## ReAl₁₂ [Im3̄]
WC results
DOS near EF (about ±0.4 eV): 0.248 states/eV per atom